First-principles data

Compound	Symmetry	expt.	Functional	Mass density [g/cm3]	Energy relative to the most stable decomposition products [meV/atom]	Cohesive energy per atom [eV/atom]
hexagonal Li3Sb	P63/mmc	density = 2.98 g/cm³ (α, Na3As type, X-ray density)	DFT (r2SCAN)	3.00	-84	2.56
trigonal SrBeBiH	#156	-	r2SCAN+rVV10	6.39	-14	3.29